amorphous SiO$_2$ with 4.1 Si-CH$_3$ groups/nm², surface Si atom (bonded to 3 O, and to C of the adsorbate; 1.9 Å below the adsorbate-free surface's top heavy atom) beside reacted 3-hexyne (turned into C7H13 (with CH3 from the slab, on Si)), surface concentration Γ = 0.69 nm⁻²
functional: PBEsol ΔSCF on r2SCAN+rVV10 geometries
remark: its lab check passed, but had no case like this; one small patch, and a learned potential made the glass; other products may be lower
Si 2p3/2 XPS peak position on a binding-energy scale zeroed at the adsorbate-free surface's vacuum level and calibrated with one measured line: 107.01 eV
Si 2p3/2 core-level shift with respect to the substrate line: -0.82 eV

chlorine-passivated Si(100)-2×1 surface with a single Cl on every dimer atom, surface Si atom (bonded to Cl and 2 Si, and to F of the adsorbate; 1.7 Å below the adsorbate-free surface's top heavy atom; one of 2 alike) beside reacted F2 (split into 2 × F (on Si)), surface concentration Γ = 0.85 nm⁻²
functional: HSE06 ΔSCF on r2SCAN+rVV10 geometries
remark: other products may be lower
Si 2p3/2 XPS peak position on a binding-energy scale zeroed at the adsorbate-free surface's vacuum level and calibrated with one measured line: 107.03 eV
Si 2p3/2 core-level shift with respect to the substrate line: 1.96 eV